DFT results

detailed balance with unit sticking on RPBE//rev-vdW-DF2 predicts that CH₃N(CH₃)CHCH₂ adsorbed on the (101̄1) facet of Ni₂Al₃ with Al as the terminating layer (remark: the same calculation in rev-vdW-DF2 missed its lab check on binding energies) has a log10 of the desorption rate constant in s⁻¹ at 200 °C of 7.7, a log10 of the desorption rate constant in s⁻¹ at 300 °C of 9.7 and a log10 of the desorption rate constant in s⁻¹ at 400 °C of 11.1.
detailed balance with unit sticking on rev-vdW-DF2 gives Al/Cu-terminated η2-CuAl(001) (axes b < c < a) with adsorbed cyclo[CH₂CH₂CHCHCHCHCHCH] (remark: this method missed its lab check on binding energies) a log10 of the desorption rate constant in s⁻¹ at 200 °C of -9.5, a log10 of the desorption rate constant in s⁻¹ at 300 °C of -4.6 and a log10 of the desorption rate constant in s⁻¹ at 400 °C of -1.3.